Formula  Symmetry  Method  Energy of mixing from YLu2F3Br6 and La2YF3Br6 in the C2/m structure [meV/atom]
LuYLaF3Br6  Cm  optPBE-vdW  1.081